DFT results

When Co<sub>3</sub>GeSb<sub>5</sub> (space group P2/m) is calculated with r2SCAN, the ρλ figure of merit along the worst transport axis is 452 ×10⁻¹⁶ Ω m² and the degree of spin polarization of the current is 21 %.
We ran r2SCAN with spin–orbit coupling on CaIn<sub>2</sub>O<sub>6</sub>Zr (space group R3) and found that its magnitude of the valence-band spin splitting is 9 meV and its spin splitting of the conduction band is 0.00 meV.